Within PBEsol, La-for-Hf substitution in the Ti3AlC(001)/a-HfO2/Ti3AlC(001) stack (distance to the outermost electrode plane 2.7 Å, interface 1, neighbours: 1 Al, 5 O, sheet density 7.2×10¹³ cm⁻²) (remark: one site in one model; not checked against measurements) is found to have a formation energy at the electrode Fermi level, referenced to dhcp La and hcp Hf of -0.94 eV. Within HSE06, Al on N's site in a stack of amorphous HfO2 between TiN(001) electrodes with 5.2 more O per nm² (0.7 Å from the electrode's outer plane at interface 1, at a site bonded to 1 Hf + 5 Ti, 8.6×10¹³ per cm²) (remark: one site in one model; the defect moves or rebonds away from this site; includes another atom's leaving its site; includes a wider rearrangement of the stack; a hybrid's energy for a metal is a doubtful reference; not checked against measurements) is found to have a formation energy at the electrode's Fermi level (against fcc Al and N2 molecules) of 0.38 eV. Within LAK, a substitutional La_Hf defect in an o-Hf0.5Zr0.5O2 stack with TiN(111) contacts on both sides and 5.6×10¹⁴ cm⁻² of additional O (7.7 Å into the orthorhombic Hf0.5Zr0.5O2 from the electrode's terminating plane at interface 1, site bound to 7 O atoms, 6.3×10¹³/cm²) (remark: one site in one model; not checked against measurements) is found to have a formation energy at the electrode Fermi level, referenced to dhcp La and hcp Hf of 0.59 eV. Within HSE06, O_i in W(001)/o-Hf0.5Zr0.5O2/W(001) (interface 2, 1.6 Å from the electrode's surface plane, 7.5×10¹³ /cm²) (remark: one site in one model; not checked against measurements) is found to have an E_form (EF = electrode Fermi level, μ referenced to molecular O2) of -4.74 eV. an O vacancy in a stack of amorphous HfO2 between Pt(111) electrodes (5.6 Å from the electrode's outer plane at interface 1, in the amorphous HfO2, at a site bonded to 3 Hf, 9.9×10¹³ per cm²) was studied in HSE06 (remark: one site in one model; only metastable here; includes a wider rearrangement of the stack; a lone defect's would differ; run without spin; not checked against measurements), where its E_form (EF = electrode Fermi level, μ referenced to molecular O2) equals 2.87 eV and its ΔE_scav for O from this site to an interstitial position in the bulk-like part of the electrode (< 0 favourable) equals 3.82 eV. Within PBEsol, N_i in an Mo(110)/a-Al2O3/Mo(110) stack (interface 1, 1.3 Å from the electrode's surface plane, 8.9×10¹³ /cm²) (remark: one site in one model; not checked against measurements) is found to have an E_form (EF = electrode Fermi level, μ referenced to molecular N2) of -1.80 eV. O-for-N substitution in the TiN(001)/a-Ta2O5/TiN(001) stack (in the interfacial atomic layer of the electrode at interface 1, 1 Ta and 5 Ti nearest neighbours, areal density 8.6×10¹³ cm⁻²) was studied in LAK (remark: one site in one model; not checked against measurements), where its formation energy with EF at the electrode Fermi level, relative to O2 and N2 molecules equals -1.69 eV. La substituting for Mo in an amorphous SiO2 capacitor with Mo(110) electrodes and 1.8 additional O atoms per nm² (distance to the outermost electrode plane 1.6 Å, interface 1, neighbours: 6 Mo, 2 O, sheet density 8.9×10¹³ cm⁻²) was studied in PBEsol (remark: one site in one model; the defect moves or rebonds away from this site; includes a wider rearrangement of the stack; not checked against measurements), where its formation energy at the electrode's Fermi level (against double hcp La and bcc Mo) equals -1.87 eV. an O vacancy in a stack of amorphous HfO2 between TaN(001) electrodes with 4.8 more O per nm² (2.0 Å from the electrode's outer plane at interface 1, at a site bonded to 2 Hf + 1 Ta, 8.0×10¹³ per cm²) was studied in r²SCAN (remark: one site in one model; includes another atom's leaving its site; only metastable here; not checked against measurements), where its E_form (EF = electrode Fermi level, μ referenced to molecular O2) equals 4.79 eV, its O scavenging energy, site to pre-existing electrode N vacancy (negative if favorable) equals 2.88 eV and its ΔE_seg of O from this site to the nearer interface (negative = favourable) equals 1.32 eV. Within r²SCAN, N-for-O substitution in the TiN(001)/a-SiO2/TiN(001) stack (excess O: 1.7 nm⁻²) (interface #1, 9.7 Å from the electrode's outermost atomic layer, in amorphous SiO2, CN = 2 (Si), 8.6×10¹³/cm²) (remark: one site in one model; a lone defect's would differ; not checked against measurements) is found to have a formation energy with EF at the electrode Fermi level, relative to N2 and O2 molecules of 4.62 eV. Within r²SCAN, an oxygen vacancy in a stack of a-ZrO2 between two TiN(001) electrodes (distance to the outermost electrode plane 2.0 Å, interface 1, neighbours: 1 Ti, 3 Zr, sheet density 8.6×10¹³ cm⁻²) (remark: one site in one model; not checked against measurements) is found to have an E_form (EF = electrode Fermi level, μ referenced to molecular O2) of 5.62 eV, a ΔE_scav for O from this site to an interstitial position in the bulk-like part of the electrode (< 0 favourable) of 7.24 eV and an O scavenging energy, site to pre-existing electrode N vacancy (negative if favorable) of 1.00 eV. interstitial O in a stack of amorphous Al2O3 between TiN(001) electrodes with 5.2 more O per nm² (2.1 Å from the electrode's outer plane at interface 2, 8.6×10¹³ per cm²) was studied in HSE06 (remark: one site in one model; the defect moves or rebonds away from this site; includes another atom's leaving its site; includes a wider rearrangement of the stack; not checked against measurements), where its E_form (EF = electrode Fermi level, μ referenced to molecular O2) equals -1.72 eV. Within HSE06, the C_O substitution in the W(110)/amorphous Al2O3/W(110) sandwich containing 6.2 extra O per nm² (distance to the outermost electrode plane 1.2 Å, interface 1, neighbours: 1 Al, 3 W, sheet density 8.8×10¹³ cm⁻²) (remark: one site in one model; not checked against measurements) is found to have an energy to form the defect with electrons exchanged at the electrode Fermi level and atoms with graphite and free O2 molecules of 4.14 eV. interstitial N in a stack of amorphous HfO2 between W(110) electrodes with 6.2 more O per nm² (1.3 Å from the electrode's outer plane at interface 1, 8.8×10¹³ per cm²) was studied in LAK (remark: one site in one model; includes a wider rearrangement of the stack; not checked against measurements), where its E_form (EF = electrode Fermi level, μ referenced to molecular N2) equals -1.40 eV.